First-principles data

* Nb$_{3}$SnSe$_{5}$S$_{3}$, 2D slab: GFN1-xTB (tight binding) (remark: doubtful: the cell and its end members may not have kept one structure) energy of mixing from Nb3SnS8 and Nb3SnSe8 as such sheets -2.703 meV/atom